LAK on r²SCAN geometries gives an O atom (bonded to 4 In at 2.14 to 2.43 Å) in amorphous In-Ga-Zn oxide (In:Ga:Zn = 10:1:1) (defect-free, quenched sample 6) (remark: such values missed their lab check; a learned potential made the glass; the sign means little, as η is near 1) a C_Q(¹⁷O) of -2.90 MHz.
optB86b-vdW on r²SCAN geometries gives zinc in an interstitial position in iridium silicide (IrSi) (#62) (remark: not checked against measurements) an E_sol(Zn) vs. bulk Zn of 2.06 eV.
LAK on r²SCAN geometries predicts that an O atom (bonded to 3 In and 1 Ga; 2.51 Å from the defect) at an O vacancy holding one H (charge +1; as H on metal; the missing O was bonded to 3 In and 1 Ga; nearest metals In at 2.2 Å, In at 2.2 Å, In at 2.2 Å, Ga at 2.3 Å and Ga at 4.0 Å) in amorphous In-Ga oxide (In:Ga = 2:1) (remark: such values missed their lab check; a learned potential made the glass) has a C_Q(¹⁷O) of 2.92 MHz.
r²SCAN with a full core hole gives an O atom (neighbours In at 2.07 Å (which has 5 O), In at 2.16 Å (5 O), In at 2.21 Å (6 O), Zn at 2.37 Å (6 O)) in amorphous In-Ga-Zn oxide (In:Ga:Zn = 2:1:3) (defect-free, quenched sample 2, 1 eV broadening, energy scale calibrated to ZnO's measured peak) (remark: not checked against measurements; a learned potential made the glass) an O K-edge absorption intensity at the top of peak 1 of 4 (as a cross section) of 0.79 Mb, an absolute height of the 2nd of 4 peaks in the oxygen K-edge absorption spectrum of 0.98 Mb, a photoabsorption cross-section σ at the 3rd of 4 O K-edge peaks of 0.62 Mb and an oxygen K-edge X-ray absorption cross section at peak 4 of 4 of 0.36 Mb.